DFT results

an O vacancy near the interface of amorphous SiO2 on amorphous InGaZnO4, 1.2 Å into the amorphous InGaZnO4 from interface 2, at a site bonded to 3 In; TASK (remark: one site in one model; the glass itself may hold the carrier; not converged with the cell's size; an unsure charge correction; the same calculation in HSE06 missed its lab check); defect level (0/-2) above E$_{V}$ of a-InGaZnO$_{4}$ 2.05 eV
Nb (niobium) [Im-3m, No. 229], free-standing wire, 0.63 nm across and running along [110],, 8-atom repeat unit, axial transport at 300 K; PBEsol + non-self-consistent spin-orbit coupling on rescaled r2SCAN geometries (remark: not checked against measurements; very sensitive to the Fermi level); ballistic conductance at -0.2 eV relative to the Fermi level 6.19 G₀; ballistic conductance at -0.1 eV relative to the Fermi level 5.08 G₀; ballistic conductance at +0.1 eV relative to the Fermi level 4.38 G₀; ballistic conductance at +0.2 eV relative to the Fermi level 5.07 G₀
the gas-phase dissociative ionization e⁻ + Ni(CO)3(NMe3) → Ni(CO)2(NMe3) + CO⁺ + 2 e⁻; r2SCAN-D4//ωB97X-D3(BJ) (remark: not checked against measurements); reaction threshold energy from thermochemistry at 0 K 15.25 eV
elementary step Mo(NH$_{2}$)(OH)* → Mo(H$_{2}$O)(NH)* on β-Mo$_{2}$N(001) with Mo/N termination; RPBE//rev-vdW-DF2 (remark: the program warned about an electronic state); activation barrier relative to the adsorbed reactant 1.86 eV